Calculated properties

LaRu3Pb2 (P6/mmm) / DFT-PBE / density of electronic states g(E) within roughly 0.2 eV on either side of the Fermi level: 1.187 states/eV per atom / spin polarization around the Fermi energy: -21.75 % / largest single-site spin moment (m_max): 0.394 μB
ordered Ga0.75Al0.25N (P-43m), +1% biaxial strain parallel to (001) / DFT-PBEsol / theoretical density: 5.398 g/cm³ / average nearest-neighbor distance: 1.921 Å / shortest Ga–neighbor distance in the first coordination shell: 1.953 Å / distance from gallium to the furthest atom in its first coordination sphere: 1.953 Å / lattice strain Δd/d0 of the (001) planes: -1.106 %
GeSc2Se2Te2 (I-4m2), (001) in-plane biaxial strain of +1.5%, no out-of-plane cell relaxation / MACE-MPA-0 (machine-learned potential) / energy difference ΔE with respect to the unstrained lattice: 5.145 meV/atom / average in-plane normal stress (+ tensile, − compressive): 1.978 GPa
Mg3VO4 (Pm-3m) / DFT-PBEsol / enthalpy of formation: -2.5 eV per atom
ordered Si2.5Ge0.5N4 (Pm), +3% uniaxial deformation along [100] / PET-MAD-S 1.6 (machine-learned potential) / energy difference ΔE with respect to the unstrained lattice: 8.156 meV/atom / uniaxial stress (+ tensile, − compressive): 8.430 GPa
In6AlP5As2 (I4mm) / DFT (r2SCAN) / atomic volume: 21 Å³/atom
NaYbTe2 (R-3m) / DFT (r2SCAN) / CBM effective mass: 0.44 m0
Ga4P3As (Amm2), at 1.5 GPa / DFT-PBE / lowest zone-centre optic mode frequency (negative when imaginary): 66.40 cm-1
ErGa3 (Pm-3m), at a pressure of 5 GPa / AM05+U / density of electronic states g(E) within roughly 0.2 eV on either side of the Fermi level: 0.407 states/eV per atom / mean carrier speed at the Fermi energy: 7.134 10⁵ m/s / spin polarization around the Fermi energy: -11.39 % / largest single-site spin moment (m_max): 2.969 μB
HfTiN (Cmmm) / MACE-MPA-0 (machine-learned potential) / enthalpy of formation: -1.3 eV per atom
GaSiGe2 (P-1) / DFT (LDA) (remark: doubtful) / density of electronic states g(E) within roughly 0.4 eV on either side of the Fermi level: 0.339 states/eV per atom
Li2VBiO6 (R3) / mBJ (remark: doubtful) / orientationally averaged effective hole mass (harmonic average): 1.942 m0
iron platinum (FePt) (R-3m) / DFT-PBEsol / theoretical density: 15.44 g/cm³ / average nearest-neighbor distance: 2.659 Å / cell parameter a: 2.686 Å / unit cell dimension c: 12.96 Å / Pt-site bond length averaged over the 12 nearest neighbours: 2.673 Å [experiment: FePt (P4/mmm): density = 15.5 g/cm³ (equiatomic permanent-magnet alloy)]
IrTiSi4 (R-3m), at a pressure of 2 GPa / DFT-PBE / atomic volume: 16 Å³/atom
Cd2SeTe (P3m1), +1.5% biaxial strain in the (0001) plane / SevenNet-l3i5 (machine-learned potential) / energy difference ΔE with respect to the unstrained lattice: 3.025 meV/atom / average in-plane normal stress (+ tensile, − compressive): 0.960 GPa
c-titanium disulfide, +0.75% biaxial strain parallel to (001) / DFT-PBEsol / theoretical density: 3.320 g/cm³ / average nearest-neighbor distance: 2.405 Å / shortest Ti–neighbor distance in the first coordination shell: 2.405 Å / distance from titanium to the furthest atom in its first coordination sphere: 2.412 Å / lattice strain Δd/d0 of the (001) planes: -0.701 % [experiment: unstrained TiS2 (C6, P-3m1): density = 3.27 g/cm³]